Formula	Symmetry	Method	Band gap's slope at 300 K (by thermal expansion) [meV/K]	Band gap's zero point shift (by thermal expansion) [meV]	Band gap's shift at 300 K (by thermal expansion) [meV]
RbNbTe2	P-6m2, hexagonal	r²SCAN	-0.02	-4	-7